orthorhombic Fe<sub>4</sub>Pt<sub>3</sub>Mn (Pmmm) | MACE-MPA-0 (machine-learned potential) | lowest optical phonon at the zone centre (negative if imaginary) 82.54 cm⁻¹
tetragonal LiHg<sub>2</sub>TlS<sub>4</sub> (I-42m) | PBEsol | mean electron mass 0.09 electron masses